Computed values

monoclinic Ca5SrO6 (C2/m, #12)
functional: PBEsol
volume: 14.1 Å3/atom